HSE predicts that Zr2CuAl2 in P4/mbm, no. 127 has a computed band gap of 0.00 eV.
r²SCAN+D3(BJ) predicts that PbSiC in Imm2, no. 44 has a computed band gap of 0.00 eV.
r²SCAN predicts that Fr4ZnP2 in R-3m, no. 166 has a computed band gap of 0.65 eV.
HSE gives ThCdNAs in R-3m, no. 166 a computed band gap of 1.14 eV.
HSE gives Pb3Si5Ge8 in R3m, no. 160 a computed band gap of 0.00 eV.
r²SCAN predicts that WRu3Si4 in R3 (+1.5% shear strain between [11-20] and [1-100]) has a computed band gap of 0.00 eV.
HSE predicts that MgCd2Hg2Se5 in I-4m2, no. 119 (-3.6% [110] uniaxial strain, lateral dimensions fixed) has a computed band gap of 0.94 eV.
r²SCAN gives SrGe2Br5Cl in Cm, no. 8 a computed band gap of 2.80 eV.
HSE gives HfTi3C2N2 in I4/mmm, no. 139 a computed band gap of 0.00 eV.
HSE03 predicts that KCu3SSe in P3m1, no. 156 has a computed band gap of 2.29 eV.
In experiments on unstrained AgF (rocksalt, Fm-3m), the band gap is 2.8 eV (indirect). MS-B86bl gives AgF in P63/mmc, no. 194 ((0001)-plane biaxial strain: +2.4%, cell clamped out of plane) (remark: doubtful: the gap is so narrow that the bands may be crossed or inverted) a computed band gap of 0.10 eV.
r²SCAN gives In2GaN3 in P-3m1, no. 164 a computed band gap of 0.89 eV.
PBE0 predicts that Cs2CaCl4 in I4/mmm, no. 139 has a computed band gap of 7.09 eV.
N12 predicts that Sc4BiSb3Se4 in I4mm has a computed band gap of 0.00 eV.
rSCAN gives Sb2Se2Te in R3m a computed band gap of 0.52 eV.
DFT-LDA gives AgCu2Sn in Ama2 a computed band gap of 0.00 eV.